SiO2 on the {0001} faces of 4H-SiC, Si atom (bonded to 3 C at 2.13 to 2.18 Å and 3 Si at 2.49 to 2.56 Å; 1.2 Å from the defect's centre; 3.4 Å into the 4H-SiC from the interface at the Si face (0001) of 4H-SiC) at a C vacancy (charge -2; 3.8 Å into the 4H-SiC from the interface at the Si face (0001) of 4H-SiC) in a stack
functional: PBEsol ΔSCF on HSE06 geometries
remark: atoms' shifts narrowly missed their lab check; one small model of the interface; the frozen core made Si's shifts 12% too large in test molecules
change in the same atom's Si 2p binding energy on introducing the defect: -1.28 eV
Si 2p ΔBE, initial-state part (with defect minus without, same atom): -0.77 eV
final-state contribution to the Si 2p core-level shift relative to the same atom without the defect: -0.51 eV

SiO2 on Si(001) with 1.5% biaxial tension, Si atom (bonded to 3 Si at 2.36 to 2.40 Å; 2.1 Å from the defect's centre; 3.4 Å into the Si from the interface) at a Si vacancy (charge 0; 2.1 Å into the Si from the interface) in a stack
functional: PBEsol ΔSCF on HSE06 geometries
remark: atoms' shifts narrowly missed their lab check; one small model of the interface; atoms move off their sites; the frozen core made Si's shifts 12% too large in test molecules
change in the same atom's Si 2p binding energy on introducing the defect: -0.38 eV
Si 2p ΔBE, initial-state part (with defect minus without, same atom): -0.29 eV
final-state contribution to the Si 2p core-level shift relative to the same atom without the defect: -0.09 eV

SiO2 on Si0.5Ge0.5(001) strained to Si, Si atom (bonded to 2 O at 1.65 to 1.66 Å and 2 Si at 2.30 to 2.32 Å; 2.5 Å from the defect's centre; 0.8 Å into the Si0.5Ge0.5 from the interface) at interstitial H (charge -1; 3.3 Å into the Si0.5Ge0.5 from the interface) in a stack
functional: HSE06 ΔSCF
remark: atoms' shifts narrowly missed their lab check; one small model of the interface; the alloy is an ordered stand-in; the frozen core made Si's shifts 12% too large in test molecules
change in the same atom's Si 2p binding energy on introducing the defect: -0.72 eV

orthorhombic Hf0.5Zr0.5O2(100) on amorphous SiO2, Si atom (bonded to 4 O at 1.59 to 1.64 Å; 2.2 Å from the defect's centre; 1.5 Å into the amorphous SiO2 from the interface) at an O vacancy (charge +2; 0.6 Å into the amorphous SiO2 from the interface) in a stack
functional: r2SCAN ΔSCF on HSE06 geometries
remark: atoms' shifts narrowly missed their lab check; one small model of the interface; the alloy is an ordered stand-in; includes a wider rearrangement of the stack; atoms move off their sites; the frozen core made Si's shifts 12% too large in test molecules
EB − ⟨EB⟩ for Si 2p (average taken inside the amorphous SiO2 without the defect): 0.08 eV